SrNi2Cu3 (Cmcm) by DFT (r2SCAN) => formation energy -0.02 eV per atom
C23H14N2 (P21) by r2SCAN with spin–orbit coupling => valence spin splitting 0.00 meV, conduction spin splitting 0.00 meV
Y4Ir2Zn (R-3m) by DFT (r2SCAN) => interband ε2 (0.5 eV) 51, interband ε2 (0.75 eV) 28, interband ε2 (1 eV) 20, interband ε2 (1.25 eV) 17, interband ε2 (1.5 eV) 16, interband ε2 (2 eV) 12
NbGaS2 (No. 187) by DFT (r2SCAN) => absorption of a small sphere in water (400 to 700 nm) 13 μm²/μm³, absorption of a small sphere in water (700 to 1350 nm) 8.8 μm²/μm³